DFT results

1. Mg4La in I4/m, No. 87: vdW-DF-C09 E_f -0.03 eV/atom
2. ScTiB4 in P6/mmm, 2 + 2 superlattice: PBEsol E_f -1.01 eV/atom
3. NiAg4 in I4/m, No. 87: PBEsol E_f 0.14 eV/atom
4. Zn4SeTe3 in Pmm2, No. 25: N12 E_f -0.45 eV/atom
5. TaIrSi in F-43m: MS2 (remark: doubtful: it includes the strain energy of another functional's geometry) E_f -0.58 eV/atom
6. In4As3P in Cm, No. 8: r2SCAN E_f -0.38 eV/atom
7. In4GaAs4Sb in I-4m2, No. 119: LDA (remark: doubtful: it includes the strain energy of another functional's geometry) E_f -0.16 eV/atom
8. Ba5Te3SSe in Cm, No. 8: r2SCAN E_f -2.21 eV/atom
9. Sc4Nb3VSi4 in I-42m: MACE-MPA-0 (machine-learned potential) E_f -0.64 eV/atom
10. TaPt2 in I4/mmm, No. 139: optB86b-vdW E_f -0.75 eV/atom
11. AuZn4 in I4/mmm, No. 139: HSE06 (remark: doubtful: this method may have relaxed the cell to another structure than the given one) E_f -0.11 eV/atom
12. SnHg4Se5 in I-4: r2SCAN E_f -0.22 eV/atom